## vysotskite (PdS) (space group P42/m, no. 84), (100) surface plane, terminated by 2 S, with 3 Pd beneath, from the bulk band edges
r2SCAN meta-GGA results
electron affinity (EA): 5.1 eV